| formula | symmetry | case | theory | remark | result |
|---|---|---|---|---|---|
| NiCu4 | I4/m | - | PET-OMat-S (machine-learned potential) | - | formation energy 0.0 eV per atom |
| Cs2PtCl2Br2 | Pmm2 | -1% biaxial strain in the (001) plane | r2SCAN meta-GGA | - | volume 39 Å³ per atom |
| Na2ScInBr6 | R3 | - | r2SCAN meta-GGA | without LO-TO splitting | highest zone-center phonon frequency 231 cm⁻¹ |
| F2S2SbSc | Pmn2_1 | - | SevenNet-l3i5+D3(BJ) (machine-learned potential) | without LO-TO splitting | highest zone-center phonon frequency 511 cm⁻¹ |
| Cs3Rb3H3Br2Cl | Cm | - | AM05 | - | volume 38 Å³ per atom |
| 1T-SnSe2 | P-3m1 | - | rVV10 | - | median energy of the optical transitions 2.463 eV |
| L1₁-ordered CuPt | - | under biaxial strain of +1.5% in the (11-20) plane | DFT (PBEsol) | - | density of states within about 0.2 eV of the Fermi level 0.433 states/eV per atom; mean Fermi velocity 7.387 10⁵ m/s; energy relative to the unstrained cell 7.371 meV/atom; mean in-plane stress, positive in tension 5.745 GPa |
| C4CaSe4 | I4_1/amd | - | HSE06 hybrid DFT | - | calculated smallest direct gap 1.751 eV |
| CNTi2 | Cmc2_1 | - | DFT (PBEsol) | doubtful: the average over energy may be far from the value at the Fermi level itself, and can even change the other way | density of states within about 0.2 eV of the Fermi level 0.720 states/eV per atom |
| YNbS4 | I41/a | - | DFT (PBEsol) | doubtful | mean electronic relative permittivity 10.57; long-wavelength refractive index (mean over directions) 3.251 |
| GaLiMgO3 | Imm2 | - | r2SCAN meta-GGA | - | volume 9 Å³ per atom |
| Ir3MgNb2 | P4/mmm | - | r²SCAN+D3(BJ)-ATM | - | density of states within about 0.2 eV of the Fermi level 0.749 states/eV per atom |
| AlCa2Ge4Sn3 | Cm | - | PET-MAD-S 1.6 (machine-learned potential) | doubtful: it relaxed to a cell whose proportions differ from the given one's by over 8% | shear modulus (Hill average) 11.31 GPa; Young's modulus (Hill average) 31.31 GPa; highest zone-centre vibration of the computed cell 262.9 cm⁻¹; energy of mixing from CaAl2Ge2 and CaSn2Ge2 in the P-3m1 structure 40.57 meV/atom; Poisson's ratio (Hill average) 0.384; longitudinal speed of sound in a polycrystal 3.485 km/s |
| CoNPdPt2 | P4/mmm | using the CoPdNi2N cell parameters | DFT-LDA | - | net magnetic moment 0.3 μB per atom |
| K2Te | Fm-3m | +4.5% uniaxial strain along [001], other dimensions held | MN12-SX | - | calculated smallest direct gap 2.134 eV |
| TiPdAl | P63/mmc | - | r²SCAN+SOC | - | formation energy -0.7 eV per atom |
| Ag3CaMgSc | I4/mmm | - | GAM | - | volume 23 Å³ per atom |
| Cl4CsKPd | Pmmm | - | HSE06 hybrid DFT | - | calculated band gap 3.3 eV |
| CaOTeZn | P6_3mc | - | PET-OMAD-S (machine-learned potential) | - | elastic constant C44 26.29 GPa; Poisson's ratio (Hill average) 0.277; longitudinal speed of sound in a polycrystal 4.439 km/s; transverse speed of sound in a polycrystal 2.463 km/s; elastic Debye temperature 297.0 K |
| As2Ir2Sr | I4/mmm | - | DFT (PBEsol) | - | volume 20 Å³ per atom |
| BiGa3Te6 | R3m | - | r²SCAN+rVV10 | - | formation energy -0.2 eV per atom |
| ordered Ga0.75Al0.25As0.5Sb0.5 | Pmm2 | - | r2SCAN meta-GGA | - | hole mass (harmonic mean over directions) 0.107 m_e |
| Hg3I3Sb | Pm | - | DFT-LDA | doubtful: it includes the strain energy of another functional's geometry | formation energy -0.4 eV per atom |
| O3VZn | Cmcm | - | SOGGA | - | net magnetic moment 0.2 μB per atom |
| Sn2CGe | P63mc | -3.6% biaxial strain in the (10-10) plane | r²SCAN+SOC | - | volume 21 Å³ per atom |
| Gd3Rb2TlS6 | C2/m | - | HSE06 hybrid DFT | - | Poisson's ratio (Hill average) 0.246; longitudinal speed of sound in a polycrystal 3.934 km/s; transverse speed of sound in a polycrystal 2.282 km/s; elastic Debye temperature 249.1 K |
| silver thioaluminate | P-4m2 | - | r²SCAN+D3(BJ)-ATM | - | static dielectric constant 8 |
| AgAsO4Zn | I-4 | - | HISS | - | calculated smallest direct gap 4.334 eV |
| ordered Ga0.4Al0.6N | R3m | - | r2SCAN meta-GGA | - | lowest optical phonon at the zone centre (negative if imaginary) 99.38 cm⁻¹; mean electronic relative permittivity 4.683; long-wavelength refractive index (mean over directions) 2.164; birefringence (extraordinary less ordinary index) -0.003 |
| CdLa | R-3m | - | DFT (PBEsol) | - | bulk modulus 50 GPa |
| Ta6O | C2/m | -2.4% biaxial strain in the (001) plane | r2SCAN meta-GGA | - | longest distance from Ta to its first shell of neighbours 2.235 Å; strain normal to the (001) plane 2.451 % |
| TiPtCu4 | F-43m | - | r2SCAN meta-GGA | - | formation energy -0.3 eV per atom |